Within the learned potential PET-OMATPES, at its own relaxed structure and not DFT's, HfNi2N (space group P2_1/m) is found to have a MLIP-relaxed volume of 11.52 Å^3/atom, a ML-potential energy of formation for structures optimised with the same potential of -0.912 eV atom⁻¹ and a ML-potential decomposition energy (negative if stable, all structures relaxed with the same potential) of 75 meV/atom.
Within the learned potential PET-OMat, at its own relaxed structure and not DFT's, BaTa5Ni3 (space group C2/m) is found to have a MLIP-relaxed volume of 21.92 Å^3/atom, a ML-potential energy of formation for structures optimised with the same potential of -0.155 eV atom⁻¹ and a ML-potential decomposition energy (negative if stable, all structures relaxed with the same potential) of 67 meV/atom.
Within the learned potential PET-OMATPES, at its own relaxed structure and not DFT's, MgFeCu2 (space group P1) is found to have a MLIP-relaxed volume of 13.46 Å^3/atom, a ML-potential energy of formation for structures optimised with the same potential of -0.026 eV atom⁻¹ and a ML-potential decomposition energy (negative if stable, all structures relaxed with the same potential) of 77 meV/atom.
MnAl2 (space group P6_222) was studied in the learned potential PET-OMATPES, at its own relaxed structure and not DFT's, where its MLIP-relaxed volume equals 14.13 Å^3/atom, its ML-potential energy of formation for structures optimised with the same potential equals -0.213 eV atom⁻¹ and its ML-potential decomposition energy (negative if stable, all structures relaxed with the same potential) equals 79 meV/atom.
YNi2Au3 (space group Pm) was studied in the learned potential PET-OMATPES, at its own relaxed structure and not DFT's, where its MLIP-relaxed volume equals 16.94 Å^3/atom, its ML-potential energy of formation for structures optimised with the same potential equals -0.450 eV atom⁻¹ and its ML-potential decomposition energy (negative if stable, all structures relaxed with the same potential) equals 63 meV/atom.
SrBeC2O6 (space group I-42d) was studied in the learned potential PET-MAD, at its own relaxed structure and not DFT's, where its MLIP-relaxed volume equals 11.31 Å^3/atom, its ML-potential energy of formation for structures optimised with the same potential equals -2.212 eV atom⁻¹ and its ML-potential decomposition energy (negative if stable, all structures relaxed with the same potential) equals 57 meV/atom.
CuAg2P (space group P-1) was studied in the learned potential PET-MAD, at its own relaxed structure and not DFT's, where its MLIP-relaxed volume equals 16.24 Å^3/atom, its ML-potential energy of formation for structures optimised with the same potential equals 0.002 eV atom⁻¹ and its ML-potential decomposition energy (negative if stable, all structures relaxed with the same potential) equals 66 meV/atom.
Within the learned potential PET-OMATPES, at its own relaxed structure and not DFT's, CrC3O6 (space group P-1) is found to have a MLIP-relaxed volume of 10.71 Å^3/atom, a ML-potential energy of formation for structures optimised with the same potential of -1.435 eV atom⁻¹ and a ML-potential decomposition energy (negative if stable, all structures relaxed with the same potential) of 45 meV/atom.